Computed values

Within HSE06, BaSrTi2N4 (P4mm, tetragonal) is found to have a calculated Eg (direct) of 1.98 eV.
Within r²SCAN, of the electrons alone, at long wavelengths, OsSiS (Pmn2_1, orthorhombic) is found to have a n of 3.925 and a birefringence Δn of 0.384.
Within r²SCAN, Nb5Pd4P4 (I4/m) is found to have a signed spin polarisation of the current (majority +, minority −) of 0.0 %, a minimum plasma frequency over all directions of 2.55 eV, a maximum plasma frequency over all directions of 2.67 eV, a ρλ figure of merit of 23.9 10⁻¹⁶ Ω m², a (ρλ)_min (best transport axis) of 22.9 10⁻¹⁶ Ω m² and a resistivity–mean free path product along the least favorable axis of 24.5 10⁻¹⁶ Ω m².
Within r²SCAN, Tm2Cd6Zn (P-1, triclinic) is found to have an atomic volume of 21.5 A^3/atom.